DFT results

| formula | symmetry | functional | remark | Weiss constant θ [K] |
|---|---|---|---|---|
| FeMnCaP₂ | I-4m2 | r2SCAN | - | -1600 |
| Fe₄Ag₃CaO₁₂ | Im-3 | r2SCAN | - | -398 |
| InAuEu | Pnma | r2SCAN+U | - | 23 |
| TiFe2P2 | P-3m1 | r2SCAN | The state that began with all its spins parallel has moments of quite other sizes, and lies 35 meV per spin above this order in r2SCAN, which is far more than in the model. So its spins don't follow the model, and none of these values can be relied on | 239 |
| Ti3TlN | Pm-3m | r2SCAN | - | 35 |
| Cr₂CAs | R-3m | r2SCAN | - | 539 |
| PdV₆As | Pm-3 | r2SCAN | - | 47 |
| NbCo₂Sr₃O₉ | C2 | r2SCAN | - | 220 |
| Pt₄PdRh₃ | I4/mmm | r2SCAN | - | 433 |
| FeCo₃N₄ | I-42m | r2SCAN | - | 154 |
| TaVIr2 | P4/mmm | r2SCAN | - | -346 |
| InZrSc₆ | P4/mmm | r2SCAN | The state that began with all its spins parallel has moments of quite other sizes, and lies 3.2 meV per spin above this order in r2SCAN, which is far less than in the model. So its spins don't follow the model, and none of these values can be relied on | 110 |